{"compound": "CdI2-type GeI2", "space_group": "P-3m1", "method": "revPBE+D3", "lattice constant a [Å]": 4.189, "lattice constant c [Å]": 6.789, "expt.": "a = 4.249, c = 6.833 Å (hexagonal, single crystal)"}
{"compound": "rock-salt SrS", "space_group": "Fm-3m", "method": "HSE06+D3", "lattice constant a [Å]": 5.941, "expt.": "a = 6.02 Å (298 K)"}
{"compound": "spinel HgCr2Se4", "method": "vdW-DF3-opt2", "lattice constant a [Å]": 10.796, "expt.": "a = 10.753 Å (cubic)"}
{"compound": "ZnSe", "method": "r2SCAN+D4", "lattice constant a [Å]": 5.645, "expt.": "a = 5.671 Å (300 K)"}
{"compound": "hcp Tm", "space_group": "P6_3/mmc, #194", "method": "HSEsol", "lattice constant a [Å]": 3.510, "lattice constant c [Å]": 5.629, "expt.": "a = 3.54 Å (hexagonal)"}
{"compound": "ThCr2Si2-type LaPd2As2", "method": "LAK", "lattice constant a [Å]": 4.381, "lattice constant c [Å]": 10.683}
{"compound": "Pd2Si", "space_group": "P-62m", "method": "B3LYP", "lattice constant a [Å]": 6.525, "lattice constant c [Å]": 3.600, "expt.": "a = 6.49, c = 3.45 Å (C22 type)"}
{"compound": "KB6", "space_group": "Pm-3m", "method": "RPBE", "lattice constant a [Å]": 4.258, "expt.": "a = 4.232 Å"}